{"compound": "hydroxylated α-cristobalite SiO2(101) with 4.9 single silanols per nm²", "system": "etch step (*O)3Si(OH) + HF(g) + H2O(g) → (*O)2SiF(OH) + *OH + H2O(g) (HF breaking the Si-O back bond, with H2O as the proton's relay), lateral cell area of 1.63 nm²", "method": "transition-state theory on rev-vdW-DF2//r2SCAN+rVV10", "remark": "r2SCAN+rVV10 missed its lab check on barriers; the products lie above the transition state", "log10 of the rate constant of crossing the barrier in s⁻¹ (from the adsorbed state, 25 °C)": -8.2, "log10 of the rate constant of crossing the barrier in s⁻¹ (from the adsorbed state, 250 °C)": 0.5}